r2SCAN with half a core hole gives an O atom (neighbours Ga at 1.79 Å (which has 4 O), In at 2.02 Å (5 O)) in InGaZnO4 (amorphous) (defect-free, quenched sample 8, 1 eV broadening, energy scale calibrated to ZnO's measured peak) (remark: not checked against measurements; a learned potential made the glass) a σ_peak (O K-edge absorption, 1st of 2 peaks) of 1.28 Mb and an O K-edge XAS peak cross-section (peak 2 of 2) of 0.54 Mb.